First-principles data

[r2SCAN] KHgAs (P6₃/mmc), neutral As vacancy, 24 atoms per supercell (remark: doubtful: the moment doesn't fit the electron count, so bands are partly filled on this k-mesh): total magnetization of the cell = 0.778 Bohr magnetons, largest atomic spin magnetic moment = 0.049 Bohr magnetons
[WC] ordered Sn₀.₁₂₅Si₀.₃₇₅Ge₀.₅ (Amm2), Sb substitutional on Ge (next to 2 Si and 2 Sn), biaxial ε∥ = +2.4% on (001), 25% Sb: theoretical occupied-unoccupied gap = 0.000 eV